Relaxed structures from a DFT study of Ge on As's site at the As core of the 90° Shockley partial in BAs (F-43m)

They can include metastable forms and reference structures, such as a clean host or a free molecule. Learned potentials proposed many of the starting structures, and made any amorphous part.

The defect in the dipole's cell (As287B288Ge, charge -2, net moment 1 μB), relaxed in r2SCAN:
576
Lattice="16.5858 -16.6472 0.0114 18.557 16.6472 -0.0169 0 0 13.5337" pbc="T T T"
As 17.334 -14.206 0.029
B 19.244 -13.495 0.027
As 13.287 -11.447 0.019
As 19.155 -11.424 0.018
B 15.239 -10.74 0.021
B 21.071 -10.703 0.012
As 9.282 -8.684 0.017
As 15.204 -8.658 0.015
As 21.041 -8.65 0.009
B 17.162 -7.966 0.014
As 17.18 -5.889 0.013
As 22.987 -5.917 0.001
B 24.927 -5.258 0.015
B 7.257 -5.171 0.011
B 13.263 -5.176 0.009
B 19.143 -5.201 0.009
As 24.975 -3.211 0.02
As 30.639 -3.213 0.002
As 7.191 -3.079 0.005
As 13.342 -3.089 0.01
As 19.227 -3.127 0.009
B 3.217 -2.429 0.028
B 15.355 -2.415 0.01
B 21.196 -2.446 -0.001
As 15.572 -0.34 0.024
B 1.004 0.353 0.046
B 17.556 0.35 0.006
As 17.792 2.423 0.009
As 29.997 2.362 0.02
As 6.493 2.489 0.008
As 12.063 2.555 0.024
B 25.827 3.004 0.016
B 19.782 3.116 0.006
B 31.937 3.122 0.015
B 14 3.18 0.009
As 25.848 5.122 0.008
As 14.076 5.23 0.008
As 19.889 5.192 0.007
B 27.84 5.839 0.004
B 16.02 5.906 0.006
B 21.873 5.873 0.008
As 10.252 7.983 -0.009
As 16.052 7.967 0.006
As 21.905 7.959 0.006
B 12.192 8.643 0.01
B 17.994 8.662 0.004
B 23.875 8.653 0.009
As 12.182 10.682 0.023
As 17.976 10.733 0.004
As 23.859 10.75 0.004
B 14.105 11.383 -0.004
B 19.914 11.433 0.004
As 19.839 13.509 0.006
B 15.943 14.182 -0.002
B 26.905 -2.589 0.083
As 2.999 -0.338 0.074
B 6.745 0.394 0.08
Ge 27.173 -0.58 0.346
B 11.604 0.572 0.298
B 9.951 0.566 0.993
As 9.328 2.543 1.526
As 10.304 -3.007 1.591
As 29.433 -0.539 1.557
B 7.363 5.97 1.643
As 14.409 -14.219 1.716
B 16.335 -13.504 1.718
As 16.238 -11.431 1.711
As 22.042 -11.396 1.694
B 12.255 -10.787 1.709
B 18.173 -10.732 1.709
As 12.236 -8.675 1.701
As 18.138 -8.66 1.704
As 23.933 -8.647 1.677
B 8.291 -7.966 1.709
B 14.211 -7.971 1.708
B 20.079 -7.961 1.701
B 25.875 -7.999 1.693
As 25.875 -5.971 1.7
As 14.23 -5.876 1.708
As 20.096 -5.897 1.7
As 8.291 -5.841 1.698
B 27.805 -5.316 1.748
B 16.212 -5.195 1.706
B 22.044 -5.217 1.694
B 10.281 -5.125 1.65
As 4.245 -3.104 1.721
As 16.294 -3.114 1.709
As 22.115 -3.149 1.694
B 29.699 -2.568 1.7
B 24.066 -2.488 1.702
B 6.201 -2.365 1.732
B 12.387 -2.353 1.684
B 18.283 -2.427 1.701
As 18.475 -0.352 1.697
As 24.228 -0.401 1.677
B 20.47 0.338 1.674
B 33.235 0.341 1.698
B 14.693 0.365 1.726
As 14.899 2.442 1.703
As 20.741 2.408 1.692
As 3.644 2.454 1.712
B 28.865 2.97 1.704
B 16.861 3.127 1.702
B 22.779 3.072 1.691
B 5.519 3.195 1.691
B 11.178 3.309 1.685
As 28.827 5.109 1.696
As 16.964 5.199 1.698
As 22.858 5.163 1.696
As 11.204 5.312 1.692
B 24.861 5.83 1.711
B 13.142 5.939 1.697
B 18.927 5.892 1.697
As 13.159 7.975 1.702
As 18.965 7.968 1.697
As 24.877 7.951 1.7
B 15.09 8.662 1.697
B 20.924 8.662 1.697
As 15.07 10.717 1.698
As 20.91 10.746 1.697
B 16.993 11.422 1.695
B 22.864 11.456 1.698
As 16.918 13.49 1.693
B 18.83 14.2 1.696
As 18.62 16.291 1.706
As 27.798 -3.288 1.768
As 12.728 -0.282 1.768
B 3.971 0.375 1.776
As 26.728 2.306 1.763
As 6.038 -0.266 1.872
B 26.183 0.287 1.889
As 9.846 -0.237 3.029
B 8.351 3.28 3.249
B 9.405 -2.299 3.292
B 30.25 0.289 3.318
As 8.332 5.301 3.313
As 17.333 -14.206 3.41
B 19.243 -13.492 3.41
As 13.281 -11.455 3.399
As 19.153 -11.426 3.4
B 15.235 -10.746 3.4
B 21.072 -10.72 3.393
As 9.28 -8.687 3.399
As 15.203 -8.664 3.397
As 21.039 -8.664 3.39
B 11.25 -7.956 3.388
B 17.161 -7.97 3.396
B 22.969 -7.979 3.375
As 17.18 -5.894 3.394
As 22.973 -5.939 3.384
As 11.257 -5.836 3.37
B 24.914 -5.312 3.385
B 13.252 -5.161 3.4
B 19.141 -5.203 3.391
B 7.309 -5.112 3.399
As 24.928 -3.291 3.387
As 30.635 -3.202 3.406
As 13.309 -3.064 3.408
As 19.223 -3.131 3.39
As 7.298 -2.974 3.395
B 3.198 -2.434 3.405
B 15.339 -2.408 3.405
B 21.186 -2.446 3.384
As 21.349 -0.37 3.376
As 32.277 -0.379 3.363
As 2.973 -0.341 3.421
As 15.55 -0.334 3.442
B 23.301 0.293 3.354
B 0.996 0.354 3.401
B 11.789 0.396 3.443
B 17.556 0.352 3.412
As 17.795 2.425 3.394
As 23.714 2.357 3.411
As 29.966 2.368 3.377
As 12.026 2.483 3.372
As 6.471 2.558 3.396
B 13.975 3.144 3.391
B 19.788 3.115 3.386
B 31.923 3.111 3.382
As 25.841 5.127 3.43
As 14.063 5.21 3.388
As 19.893 5.194 3.387
B 27.839 5.834 3.395
B 16.012 5.893 3.389
B 21.879 5.877 3.386
B 10.251 5.972 3.376
As 10.252 7.996 3.385
As 16.046 7.959 3.388
As 21.914 7.97 3.386
B 12.196 8.641 3.398
B 17.989 8.657 3.388
B 23.891 8.671 3.389
As 12.187 10.673 3.413
As 17.97 10.729 3.387
As 23.887 10.783 3.385
B 14.101 11.39 3.397
B 19.908 11.428 3.387
As 19.828 13.503 3.386
B 15.935 14.183 3.384
B 26.826 -2.591 3.475
B 25.814 3.014 3.463
As 26.515 -0.58 3.724
B 6.928 0.563 3.697
B 8.572 0.558 4.404
As 24.243 -0.559 4.943
As 9.19 2.524 4.927
As 10.292 -3.007 5.042
B 7.371 5.957 5.03
As 14.391 -14.224 5.096
B 16.325 -13.51 5.099
As 16.232 -11.436 5.095
As 22.039 -11.388 5.092
B 12.28 -10.755 5.091
B 18.169 -10.737 5.092
As 12.251 -8.659 5.081
As 18.133 -8.666 5.089
As 23.936 -8.651 5.064
B 8.289 -7.97 5.092
B 14.22 -7.962 5.087
B 20.073 -7.972 5.083
B 25.873 -7.984 5.084
As 25.871 -5.955 5.091
As 14.237 -5.875 5.085
As 20.086 -5.911 5.083
As 8.29 -5.847 5.087
B 27.806 -5.302 5.112
B 16.218 -5.194 5.086
B 22.029 -5.24 5.076
B 10.275 -5.127 5.068
As 27.789 -3.269 5.137
As 22.084 -3.188 5.076
As 4.225 -3.122 5.088
As 16.304 -3.117 5.087
B 24.022 -2.575 5.068
B 29.654 -2.501 5.089
B 6.159 -2.369 5.085
B 18.291 -2.426 5.083
B 12.338 -2.348 5.122
As 18.489 -0.351 5.093
As 29.465 -0.408 5.068
B 20.465 0.344 5.074
B 33.219 0.339 5.064
B 3.849 0.371 5.124
B 14.575 0.372 5.147
As 26.979 2.341 5.144
As 14.883 2.44 5.092
As 20.729 2.415 5.083
As 3.639 2.46 5.091
B 16.857 3.122 5.084
B 22.748 3.094 5.081
B 28.952 3.076 5.095
B 5.523 3.215 5.093
B 11.128 3.179 5.059
As 11.176 5.239 5.062
As 16.962 5.197 5.081
As 22.847 5.177 5.083
As 28.877 5.164 5.083
B 13.121 5.903 5.08
B 18.927 5.888 5.08
B 24.846 5.857 5.098
As 13.147 7.952 5.085
As 18.964 7.964 5.079
As 24.871 7.963 5.086
B 15.084 8.644 5.08
B 20.923 8.656 5.079
As 15.07 10.701 5.08
As 20.905 10.738 5.077
B 16.991 11.42 5.079
B 22.857 11.443 5.076
As 16.919 13.494 5.077
B 18.835 14.2 5.079
As 18.629 16.293 5.074
As 5.801 -0.286 5.175
As 12.496 -0.258 5.243
B 27.495 0.294 5.263
As 8.677 -0.266 6.407
B 9.136 -2.329 6.666
As 21.42 -0.375 6.735
B 23.455 0.298 6.705
As 23.746 2.365 6.744
B 8.347 3.259 6.661
As 8.323 5.286 6.717
As 17.331 -14.207 6.794
B 19.242 -13.496 6.792
As 13.285 -11.449 6.786
As 19.154 -11.425 6.785
B 15.238 -10.741 6.787
B 21.07 -10.704 6.779
As 9.282 -8.685 6.785
As 15.203 -8.659 6.782
As 21.04 -8.651 6.775
B 11.256 -7.967 6.77
B 17.161 -7.967 6.781
B 22.974 -7.966 6.759
As 11.271 -5.858 6.752
As 17.18 -5.89 6.78
As 22.984 -5.921 6.768
B 24.924 -5.269 6.782
B 7.257 -5.171 6.778
B 13.263 -5.176 6.776
B 19.143 -5.202 6.776
As 24.957 -3.225 6.785
As 30.631 -3.206 6.773
As 7.191 -3.079 6.771
As 13.342 -3.089 6.777
As 19.226 -3.127 6.777
B 26.887 -2.593 6.846
B 3.216 -2.429 6.794
B 15.355 -2.415 6.778
B 21.196 -2.447 6.767
As 32.333 -0.373 6.768
As 2.994 -0.338 6.836
As 15.572 -0.34 6.791
B 30.375 0.288 6.763
B 0.996 0.353 6.805
B 6.746 0.394 6.846
B 17.555 0.35 6.774
As 17.791 2.423 6.777
As 29.991 2.363 6.788
As 6.493 2.489 6.774
As 12.063 2.555 6.791
B 25.824 3.007 6.789
B 19.782 3.116 6.774
B 31.933 3.12 6.782
B 14 3.179 6.776
As 25.847 5.126 6.778
As 14.076 5.229 6.775
As 19.889 5.192 6.774
B 27.841 5.837 6.773
B 16.02 5.906 6.773
B 21.873 5.874 6.776
B 10.25 5.951 6.751
As 10.251 7.982 6.758
As 16.052 7.967 6.773
As 21.905 7.96 6.774
B 12.191 8.642 6.776
B 17.994 8.662 6.771
B 23.875 8.655 6.777
As 12.181 10.681 6.789
As 17.975 10.734 6.77
As 23.859 10.751 6.771
B 14.1 11.387 6.765
B 19.914 11.433 6.77
As 19.838 13.509 6.772
B 15.936 14.184 6.766
As 27.116 -0.595 7.059
B 11.604 0.571 7.065
B 9.951 0.566 7.76
As 9.328 2.542 8.293
As 23.932 -8.647 8.445
B 10.281 -5.125 8.417
As 10.304 -3.007 8.358
As 29.452 -0.519 8.414
As 24.234 -0.406 8.447
B 20.477 0.338 8.442
B 7.364 5.97 8.41
As 14.411 -14.218 8.482
B 16.336 -13.502 8.484
As 16.239 -11.43 8.478
As 22.042 -11.396 8.461
B 12.257 -10.787 8.477
B 18.174 -10.731 8.475
As 12.237 -8.676 8.468
As 18.139 -8.659 8.471
B 8.291 -7.966 8.477
B 14.212 -7.97 8.475
B 20.08 -7.961 8.468
B 25.875 -7.999 8.461
As 25.873 -5.971 8.469
As 14.23 -5.876 8.475
As 20.097 -5.897 8.468
As 8.291 -5.841 8.465
B 27.804 -5.314 8.507
B 16.213 -5.194 8.473
B 22.045 -5.217 8.462
As 27.802 -3.287 8.54
As 4.245 -3.103 8.487
As 16.295 -3.114 8.476
As 22.116 -3.149 8.463
B 29.698 -2.551 8.475
B 24.069 -2.491 8.472
B 6.201 -2.365 8.498
B 12.387 -2.354 8.451
B 18.284 -2.427 8.469
As 18.478 -0.352 8.463
As 12.728 -0.282 8.536
B 33.242 0.343 8.461
B 3.97 0.375 8.539
B 14.693 0.365 8.494
As 26.742 2.299 8.521
As 14.899 2.442 8.47
As 20.742 2.408 8.459
As 3.643 2.454 8.477
B 28.876 2.967 8.475
B 16.861 3.127 8.469
B 22.781 3.072 8.46
B 5.519 3.195 8.457
B 11.178 3.309 8.452
As 28.83 5.108 8.466
As 16.964 5.199 8.465
As 22.858 5.163 8.463
As 11.204 5.312 8.459
B 24.861 5.831 8.479
B 13.142 5.938 8.463
B 18.927 5.892 8.464
As 13.159 7.975 8.468
As 18.965 7.968 8.464
As 24.877 7.951 8.468
B 15.09 8.662 8.463
B 20.924 8.663 8.464
As 15.071 10.718 8.464
As 20.91 10.746 8.463
B 16.993 11.423 8.461
B 22.864 11.456 8.464
As 16.918 13.491 8.458
B 18.831 14.2 8.461
As 18.623 16.292 8.467
As 6.037 -0.266 8.637
B 26.195 0.27 8.64
As 9.846 -0.237 9.796
B 8.35 3.28 10.016
B 22.971 -7.976 10.143
As 11.257 -5.836 10.137
B 9.405 -2.298 10.059
As 21.361 -0.369 10.143
As 32.324 -0.373 10.143
B 23.315 0.292 10.128
B 30.338 0.301 10.118
As 12.026 2.483 10.139
As 8.332 5.302 10.08
B 10.251 5.973 10.142
As 17.336 -14.205 10.176
B 19.244 -13.491 10.177
As 13.287 -11.451 10.168
As 19.154 -11.425 10.167
B 15.239 -10.743 10.168
B 21.073 -10.718 10.159
As 9.28 -8.687 10.166
As 15.205 -8.661 10.165
As 21.04 -8.662 10.157
B 11.25 -7.956 10.155
B 17.162 -7.968 10.163
As 17.182 -5.892 10.162
As 22.977 -5.934 10.152
B 24.917 -5.303 10.154
B 13.252 -5.16 10.166
B 19.143 -5.201 10.159
B 7.309 -5.111 10.166
As 24.94 -3.279 10.16
As 30.64 -3.198 10.175
As 13.309 -3.064 10.175
As 19.227 -3.129 10.157
As 7.298 -2.974 10.161
B 26.848 -2.597 10.244
B 3.199 -2.433 10.171
B 15.339 -2.408 10.172
B 21.19 -2.444 10.154
As 2.976 -0.34 10.185
As 15.551 -0.333 10.209
B 1.002 0.355 10.164
B 11.789 0.397 10.21
B 17.559 0.352 10.178
As 17.796 2.425 10.16
As 23.72 2.355 10.178
As 29.987 2.369 10.152
As 6.471 2.558 10.163
B 25.823 3.003 10.227
B 13.975 3.144 10.158
B 19.789 3.115 10.153
B 31.934 3.117 10.151
As 25.844 5.12 10.192
As 14.063 5.21 10.155
As 19.893 5.194 10.154
B 27.841 5.833 10.163
B 16.012 5.893 10.156
B 21.88 5.877 10.153
As 10.253 7.997 10.152
As 16.046 7.958 10.154
As 21.914 7.97 10.153
B 12.197 8.642 10.162
B 17.989 8.657 10.155
B 23.891 8.672 10.156
As 12.19 10.674 10.176
As 17.971 10.729 10.153
As 23.887 10.784 10.152
B 14.104 11.392 10.162
B 19.908 11.428 10.153
As 19.83 13.504 10.151
B 15.944 14.186 10.152
As 26.631 -0.586 10.473
B 6.927 0.563 10.463
B 8.571 0.558 11.171
As 24.266 -0.543 11.722
As 9.19 2.524 11.694
As 12.253 -8.657 11.848
As 23.938 -8.649 11.831
B 20.074 -7.969 11.85
As 20.089 -5.908 11.85
B 22.032 -5.235 11.844
B 10.275 -5.127 11.835
As 22.094 -3.183 11.844
As 10.292 -3.007 11.809
B 24.032 -2.559 11.841
As 29.509 -0.399 11.826
B 20.469 0.344 11.84
B 33.262 0.343 11.838
As 20.731 2.415 11.849
B 22.751 3.093 11.848
B 11.128 3.18 11.826
As 11.176 5.239 11.829
As 16.962 5.197 11.848
As 22.849 5.176 11.849
B 13.121 5.904 11.846
B 18.927 5.887 11.846
B 7.372 5.958 11.797
As 18.964 7.964 11.846
B 15.085 8.643 11.846
B 20.923 8.656 11.846
As 15.073 10.699 11.845
As 20.905 10.738 11.844
B 16.994 11.419 11.845
B 22.857 11.443 11.843
As 16.925 13.492 11.843
B 18.841 14.201 11.846
As 18.653 16.295 11.845
As 14.403 -14.222 11.865
B 16.332 -13.507 11.868
As 16.236 -11.434 11.862
As 22.039 -11.387 11.859
B 12.283 -10.751 11.857
B 18.171 -10.735 11.86
As 18.135 -8.664 11.856
B 8.289 -7.97 11.858
B 14.221 -7.961 11.854
B 25.874 -7.98 11.851
As 14.238 -5.874 11.852
As 25.875 -5.949 11.859
As 8.29 -5.847 11.854
B 27.814 -5.302 11.875
B 16.219 -5.193 11.853
As 27.8 -3.273 11.914
As 4.225 -3.122 11.855
As 16.305 -3.117 11.854
B 29.665 -2.498 11.855
B 6.159 -2.369 11.852
B 18.292 -2.426 11.85
B 12.337 -2.348 11.888
As 18.492 -0.351 11.858
As 5.801 -0.286 11.942
B 3.849 0.371 11.892
B 14.575 0.372 11.913
As 26.993 2.335 11.903
As 14.883 2.441 11.858
As 3.639 2.461 11.859
B 16.857 3.122 11.85
B 28.96 3.08 11.861
B 5.523 3.215 11.86
As 28.882 5.166 11.85
B 24.848 5.852 11.862
As 13.147 7.954 11.851
As 24.872 7.96 11.851
As 12.496 -0.258 12.009
B 27.557 0.307 12.033
As 8.677 -0.266 13.174
B 9.136 -2.329 13.433
B 8.347 3.259 13.428
B 11.256 -7.966 13.537
B 22.976 -7.963 13.526
As 11.271 -5.858 13.519
As 21.417 -0.374 13.506
As 32.362 -0.372 13.525
B 23.444 0.295 13.469
B 30.422 0.29 13.507
As 23.747 2.362 13.511
As 8.323 5.287 13.483
B 10.25 5.951 13.518
